Simulation summary

half-Heusler LaPdBi
functional: r²SCAN+rVV10
elastic constant C33: 142 GPa
elastic constant C44: 30.9 GPa
elastic constant C66: 30.9 GPa

Ba5(BO3)3F (Pnma, No. 62)
functional: RPBE
formation energy: -2.77 eV/atom